First-principles data

At the DFT-r2SCAN level, tungsten hafnium oxide (W3HfO8) (space group P2/m) shows a formation energy of -2.31 eV atom⁻¹.
According to WC, GaBP2 (space group R3m) ((0001) in-plane biaxial strain of +2%, no out-of-plane cell relaxation) has a computed band gap E_g of 0.61 eV.